When an interstitial O2 molecule in amorphous InGaZnO4 (cooled at 270 K/ps) (at a site beside a void where it rests at charge 0 as a triplet O2 molecule, with O bonded to no metal, and O bonded to no metal, Fermi level at the conduction band minimum, against O2 gas) is calculated with HISS (remark: a learned potential made the glass; not checked against measurements, and a related check on crystals missed; without dispersion; one site in one model), the formation energy at charge 0 is 0.10 eV, the formation energy at charge -1 is -0.64 eV and the formation energy at charge -2 is -1.23 eV.
When a single N-for-O substitution in amorphous-phase In$_{2}$O$_{3}$ (O site, host d(O–In) = 2.09, 2.14, 2.21, 2.27 Å, E$_{F}$ = E$_{CBM}$, μ = ½E(N$_{2}$) and ½E(O$_{2}$)) is calculated with HSE06 (relaxed in HSE06) (remark: a learned potential made the glass; not checked against measurements, and a related check on crystals missed; one site in one model), the formation energy at charge +1 is 5.13 eV, the formation energy at charge 0 is 5.17 eV and the formation energy at charge -1 is 4.43 eV.
When Mo(PF$_{3}$)$_{5}$ on N/Mo(110) at an N precoverage of 4.6 atoms/nm² (cell cross-section 1.75 nm^2) is calculated with rev-vdW-DF2 (remark: this method missed its lab check on clean surfaces; the layer rearranges into a higher form than its reference, and a lower one may exist; an adsorbed state may be short-lived; the search may have missed a lower arrangement of the layer), the ΔE$_{form}$ (ref. Mo(s), HF(g), PH$_{3}$(g), H$_{2}$(g)) is -11.08 eV.
When cyclo-[C(CH(CH$_{3}$)$_{2}$)CH$_{2}$CH$_{2}$CH(CH$_{3}$)CHCH] on Ru(10-11) is calculated with rev-vdW-DF2 (remark: this method missed its lab check), the E$_{f}$ (vs. CH$_{4}$(g), H$_{2}$(g)) is 5.62 eV.
When SiH3SiHSiH3 adsorbed on Co/Si-terminated CoSi(100) is calculated with optB88-vdW//rev-vdW-DF2 (remark: the same calculation in rev-vdW-DF2 missed its lab check), the E$_{f}$ (vs. SiH$_{4}$(g), H$_{2}$(g)) is -3.07 eV.
When TiNF$_{3}$ on N/Ti-terminated TiN(100) is calculated with rev-vdW-DF2 (remark: this method missed its lab check), the ΔE$_{form}$ (ref. Ti(s), HF(g), NH$_{3}$(g), H$_{2}$(g)) is -6.63 eV.
When C2H5 adsorbed on Ir(111) is calculated with RPBE//rev-vdW-DF2 (remark: the same calculation in rev-vdW-DF2 missed its lab check), the E$_{f}$ (vs. CH$_{4}$(g), H$_{2}$(g)) is 1.58 eV.
We ran optB88-vdW//rev-vdW-DF2 on NH$_{2}$NH on F/Rh(111) at an F precoverage of 11.9 atoms/nm² (cell cross-section 1.01 nm^2) (remark: the same calculation in rev-vdW-DF2 missed its lab check on clean surfaces) and found that its E$_{f}$ (vs. NH$_{3}$(g), H$_{2}$(g)) is -0.37 eV and its shift in adsorption energy vs. the clean surface (positive if weaker) is -0.84 eV.